a-HfO2 with an OH site density of 6.7 sites/nm², reaction O-[C3H9Si]* + InMe3 → O-InMe2* + [C3H9Si]Me (InMe3 = trimethylindium) at a full inhibitor layer of (dimethylamino)trimethylsilane (bound by SiMe3(NMe2) + H* → SiC3H9* + C2H7N; 2.5 per nm²), less one molecule per cell,, 1.19 nm² cell, gas at 10 Pa / transition-state theory on rev-vdW-DF2//r2SCAN+rVV10 (remark: not checked against measurements; one patch of a glass that a learned potential made; with estimated vibrations) / log10(net TOF / s⁻¹) at 150 °C, without competing reactions -19.5 / log10(net TOF / s⁻¹) at 250 °C, without competing reactions -16.3 / log10(net TOF / s⁻¹) at 350 °C, without competing reactions -14.1
amorphous SiO2 with 4.1 OH per nm², reaction O-H* + Ir(MeCp)(chd) → O-Ir(MeCp)(chd·H)* (Ir(MeCp)(chd) = (1,3-cyclohexadiene)(methylcyclopentadienyl)iridium) at a full inhibitor layer of (dimethylamino)trimethylsilane (bound by SiMe3(NMe2) + H* → SiC3H9* + C2H7N; 2.8 per nm²), less one molecule per cell,, 1.45 nm² cell, gas at 10 Pa / transition-state theory on rev-vdW-DF2//r2SCAN+rVV10 (remark: not checked against measurements; one patch of a glass that a learned potential made; the product can fall back, so it assumes a further step that takes 1 s; the slab has a lower form; with estimated vibrations) / log10(net TOF / s⁻¹) at 150 °C, without competing reactions -25.3 / log10(net TOF / s⁻¹) at 250 °C, without competing reactions -23.4 / log10(net TOF / s⁻¹) at 350 °C, without competing reactions -22.1
pristine W(110), reaction MoCl5 → MoCl4* + Cl* at a full inhibitor layer of (3-aminopropyl)triethoxysilane (bound by APTES → SiC7H18NO2* + C2H5O*; 1.3 per nm²), 1.48 nm² cell, gas at 10 Pa / transition-state theory on rev-vdW-DF2//r2SCAN+rVV10 (remark: not checked against measurements; from a constrained structure, not a true saddle; other bonds change too; the adsorbed precursor is ionized, so this holds only at about one per cell; the reference layer relaxed to a lower form; with estimated vibrations) / log10(net TOF / s⁻¹) at 250 °C, without competing reactions 4.1 / log10(net TOF / s⁻¹) at 400 °C, without competing reactions 4.1 / log10(net TOF / s⁻¹) at 550 °C, without competing reactions 4.0
bare (100) face of TiN, reaction [C7H6O]* + Mo(CO)6 → [C7H6O]Mo(CO)5* + CO at a full inhibitor layer of benzaldehyde (bound by benzaldehyde → benzaldehyde*; 2.2 per nm²), less one molecule per cell,, 1.78 nm² cell, gas at 10 Pa / transition-state theory on r2SCAN+rVV10 (remark: not checked against measurements; its electronic state is in doubt; with estimated vibrations) / log10(net TOF / s⁻¹) at 150 °C, without competing reactions 4.0 / log10(net TOF / s⁻¹) at 250 °C, without competing reactions 3.6 / log10(net TOF / s⁻¹) at 350 °C, without competing reactions 3.0